DFT results

## O3 adsorbed on the clean GaSb(110) surface, coverage 0.63 per nm², intact
r2SCAN+rVV10 results
remark: at best metastable, as a reacted form is lower in r2SCAN+rVV10; a bond of the surface opens
energy cost of deforming the surface to its adsorbed geometry: 2.62 eV
adsorbate contribution to the deformation energy: 1.67 eV
adsorbate-surface interaction energy E_int at the adsorbed geometry: -6.88 eV
E_c^nl contribution to E_ads: -0.21 eV
adsorption-induced change in zero-point energy: 0.01 eV
highest adsorbate harmonic frequency: 776 1/cm

## 4H-SiC, B_C–Ge_Si, 4H polytype, charge +1, spin 1, on the hexagonal site of Si and the quasi-cubic site of C, about C1 symmetry, nucleus: Si with 3 C at 1.87 to 1.89 Å and 1 B at 1.99 Å, 1.99 Å from the atom with the most spin
r2SCAN on HSE06 geometries results
remark: the ground state is unsure; the isotropic part lacks core polarization
²⁹Si isotropic hyperfine coupling constant: 2.53 MHz
A_dip(²⁹Si) (A∥ = A_iso + 2A_dip): -7.57 MHz

## interstitial hydrogen in amorphous SnO2, 156-atom sample no. 1, Fermi level at the conduction band minimum, against ½H2
HISS results
remark: a learned potential made the glass; the activation energy is too high, to judge by measurements on In-Ga-Zn oxides
sum of the lowest formation energy and the long-range migration barrier, charge +1: -0.13 eV

## AlN with dual cation substitution by Ca (8.33%) and Ti (8.33%) in the layered-hexagonal (h-BN-type) phase, layers held planar, clamped to the wurtzite phase's (0001) plane at -1% biaxial strain, one quasi-random Al40Ca4Ti4N48 cell
r2SCAN+rVV10 results
effective coordination number of Al: 3.3
average bond length of Al: 1.811 angstrom
effective coordination number of Ca: 4.4
average bond length of Ca: 2.128 angstrom
effective coordination number of Ti: 4.0
average bond length of Ti: 1.901 angstrom

## wurtzite BeO, Cd_Be center
DD-RSH-CAM results
nearest-neighbor Cd-O distance (charge state -1): 2.10 angstrom
Cd dopant offset from the lattice site at q = -1: 0.07 angstrom
nearest-neighbor Cd-O distance (charge state -2): 2.17 angstrom
Cd dopant offset from the lattice site at q = -2: 0.11 angstrom

## amorphous In-Zn mixed oxide with a molar In-to-Zn ratio of 5:1, In atom (bonded to 5 O; 3.31 Å from the defect) at interstitial H (charge -1; as H on metal; nearest metals Zn at 1.7 Å, In at 2.0 Å, Zn at 2.5 Å, Zn at 3.2 Å and In at 3.3 Å)
LAK on r2SCAN geometries results
remark: such values missed their lab check, which had only other elements; a learned potential made the glass; usually not the lowest form at this charge
indium-115 quadrupolar coupling C_Q: 110 MHz

## α-phase PdCl2(110), reaction Pd(NMe3)* + NMe3(g) → Pd(NMe3)2* at a top Pd atom (originally bonded to 4 Cl), 1.55 nm² cell
rev-vdW-DF2//r2SCAN+rVV10 results
remark: not checked against measurements; a state may be metastable
ligand-uptake reaction energy: -0.49 eV

## Ge, S_Ge–Sn_Ge, net spin 0 μB at charge +2 and 1 μB at charge +1
r2SCAN results
remark: depends on the cell's size; such values missed their lab check
Franck–Condon shift d_FC in charge state +2, from the geometry of charge state +1: 0.03 eV
Huang–Rhys factor in charge state +2, starting from the geometry of charge state +1: 1.8
effective phonon frequency ħΩ for charge state +2 in the +2/+1 configuration coordinate diagram: 15 meV
Franck–Condon shift d_FC in charge state +1, from the geometry of charge state +2: 0.02 eV
Huang–Rhys factor in charge state +1, starting from the geometry of charge state +2: 1.7
effective phonon frequency ħΩ for charge state +1 in the +2/+1 configuration coordinate diagram: 14 meV